an isolated pair of neutral Ir and Tl atoms, lowest electronic state found, spin-unrestricted
functional: scalar-relativistic r2SCAN
expectation value of the total spin-squared operator S² at r = 0.45 Å: 1.86
expectation value of the total spin-squared operator S² at r = 0.5 Å: 0.00
expectation value of the total spin-squared operator S² at r = 0.6 Å: 0.00
expectation value of the total spin-squared operator S² at r = 0.7 Å: 0.00
expectation value of the total spin-squared operator S² at r = 0.8 Å: 0.00
expectation value of the total spin-squared operator S² at r = 0.9 Å: 0.00

isolated neutral Br–Nb atom pair, spin-polarized (unrestricted), lowest state found
functional: scalar-relativistic r2SCAN
expectation value of the total spin-squared operator S² at r = 0.7 Å: 0.00
expectation value of the total spin-squared operator S² at r = 0.8 Å: 0.00
expectation value of the total spin-squared operator S² at r = 0.9 Å: 0.00
expectation value of the total spin-squared operator S² at r = 1 Å: 0.00
expectation value of the total spin-squared operator S² at r = 1.1 Å: 0.00
expectation value of the total spin-squared operator S² at r = 1.2 Å: 2.01

isolated neutral O–Nb atom pair, spin-polarized (unrestricted), lowest state found
functional: scalar-relativistic r2SCAN
expectation value of the total spin-squared operator S² at r = 0.15 Å: 0.75
expectation value of the total spin-squared operator S² at r = 0.2 Å: 0.75
expectation value of the total spin-squared operator S² at r = 0.25 Å: 0.75
expectation value of the total spin-squared operator S² at r = 0.3 Å: 0.75
expectation value of the total spin-squared operator S² at r = 0.35 Å: 0.75
expectation value of the total spin-squared operator S² at r = 0.4 Å: 0.75

an isolated pair of neutral He and V atoms, lowest electronic state found, spin-unrestricted
functional: scalar-relativistic r2SCAN
expectation value of the total spin-squared operator S² at r = 0.05 Å: 8.78
expectation value of the total spin-squared operator S² at r = 0.07 Å: 8.77
expectation value of the total spin-squared operator S² at r = 0.1 Å: 8.76
expectation value of the total spin-squared operator S² at r = 0.125 Å: 8.75
expectation value of the total spin-squared operator S² at r = 0.15 Å: 8.75
expectation value of the total spin-squared operator S² at r = 0.2 Å: 8.75